DFT results

According to r2SCAN+rVV10, antipolar orthorhombic (Pbca) HfO2 with Ba on 3.12% of the cation sites and compensating vacancies on 1.56% of the O sites (clamped to the polar phase's (001) plane at +3% biaxial strain, in its own lowest orientation, one quasi-random Hf31BaO63 cell) has an average Bader charge per Ba atom of 1.55 e, an average Bader charge per Hf atom of 2.73 e and an average Bader charge per O atom of -1.37 e.
According to rev-vdW-DF2, Co(CH₂CCH₂)(CO)₂* → Co(CO)₂* + CH₂CCH₂* on Co(0001) (remark: this method missed its lab check) has an Ea from the adsorbed reactant of 0.38 eV.
At the transition-state theory with Eckart tunneling on ωB97M-V//ωB97X-D3(BJ) level, the gas-phase reaction Si(CH3)3(NHSi(CH3)3) + SiH(OSiH3)3 → Si(CH3)3(Si(OSiH3)3) + Si(CH3)3(NH2) (second reactant: a molecular model of a hydride; surface modeled: silica) (remark: not checked against measurements) shows a log10(k∞/cm³ molecule⁻¹ s⁻¹) at 100 °C of -47.3, a log10(k∞/cm³ molecule⁻¹ s⁻¹) at 200 °C of -40.9, a log10(k∞/cm³ molecule⁻¹ s⁻¹) at 300 °C of -36.6 and a log10(k∞/cm³ molecule⁻¹ s⁻¹) at 400 °C of -33.7.
According to rev-vdW-DF2//r2SCAN+rVV10, the reaction WF6 → WF5* + F* (dissociative adsorption) on molybdenum (110) surface with half a monolayer of oxygen adsorbed in three-fold hollows in a (2×1) pattern (cell cross-section 1.12 nm² parallel to the surface) (remark: not checked against measurements) has an adsorption energy prior to reaction, negative for binding of -0.41 eV and an E(product, best site found) − E(separated reactants) of -1.01 eV.
According to r2SCAN+rVV10, monoclinic (P21/c) Hf0.5Zr0.5O2 with uncompensated vacancies on 3.12% of the O sites (clamped to the polar phase's (111) plane at 0% biaxial strain, in its own lowest orientation, one quasi-random Hf16Zr16O62 cell) (remark: the monoclinic phase is strongly distorted) has an average dynamical charge of Hf, Born (transverse) of 5.32 e, an average dynamical charge of Zr, Born (transverse) of 5.05 e and an average dynamical charge of O, Born (transverse) of -2.67 e.
At the r2SCAN+rVV10 level, one Sn atom on free-standing monolayer 1T-ZrS2 with one S vacancy in the upper face (where it lands from above) (remark: this method missed its lab check) shows a signed height from the midplane of the layer, positive above of 2.52 Å.
At the HSE06 level, N on As's site next to a vacancy of As in zinc-blende GaAs (F-43m) (in its lowest form at each charge) shows an ε(+3/+1) − Ev of 0.12 eV.
According to r2SCAN ΔSCF on HSE06+D3(BJ) geometries, an O atom (bonded to 5 Hf at 2.13 to 2.79 Å; 2.3 Å from the defect's centre; 6.1 Å into the amorphous HfO2 from the interface) at an O vacancy (charge +2; 6.1 Å into the amorphous HfO2 from the interface) in a stack of amorphous HfO2 on monolayer MoS2 (remark: atoms' shifts narrowly missed their lab check; one small model of the interface; includes a wider rearrangement of the stack) has an O 1s chemical shift relative to the same atom in the absence of the defect of 0.45 eV.